## B replacing Zn at the 180° (21-30) DW in wurtzite-phase ZnO, an IDB* with a kink every 2½ cells, whose step moves those kinks, charge +1, one defect per 89 Å² of wall
PBEsol on r2SCAN+rVV10 geometries results
remark: not checked against measurements; uncorrected for its images' field, which can attract the wall
defect–domain-wall binding energy (positive = attractive): 0.195 eV
unsigned energy difference of the defect between the two domains: 0.001 eV

## Sc in place of Zr at the 180° domain wall on (010) in polar orthorhombic (Pca21) ZrO2, with the tetragonal pattern reversed and the polar layers in register, which is locally Pbca, charge -1, defect at (0, 0, 0) of the non-polar parent's cell, one defect per 54 Å² of wall
LDA on r2SCAN+rVV10 geometries results
remark: not checked against measurements; uncorrected for its images' field, which can attract the wall
defect–domain-wall binding energy (positive = attractive): 0.014 eV
unsigned energy difference of the defect between the two domains: 0.001 eV